DFT results

Formula & Symmetry & Case & Method & Remark & Dissociative chemisorption energy of NH3 with fragments on neighbouring sites at the r²SCAN level [eV] \\
\hline
(101) TiSn3 surface & P42/mnm, no. 136 & - & DFT-r2SCAN & on (101), next to Sn and Ti & -0.56 \\
CaGa2AlAs3 & R3m & (11-20) surface & DFT-r2SCAN & on (11−20), N next to Al and Ca, H to As & -1.39 \\
(10-10) VAs surface & P63/mmc, no. 194 & - & DFT-r2SCAN & on (10−10), next to V & -0.27 \\
(001) Y5CSe4 surface & I4/m, no. 87 & - & DFT-r2SCAN & on (001), N next to Y, H to C & -1.05 \\
(010) HfCu6Zn2Al2Si2 surface & Immm, no. 71 & - & DFT-r2SCAN & on the HfZn2Si2 side of (010), next to Hf and Zn & -1.59 \\
(10-12) Ce2HfN3 surface & P-3m1, no. 164 & - & DFT-r2SCAN & on (10−12), N next to Ce and Hf, H to N & -0.95 \\
Na2Ba9Sn3O4 & Cmmm & (021) surface & DFT-r2SCAN & on (021), N next to Ba, H to O & -0.72 \\
CaLaCoCuGe2N2 & Pmm2 & (111) surface & DFT-r2SCAN & on the second side of (111), N next to Ca and La, H to N & -0.54 \\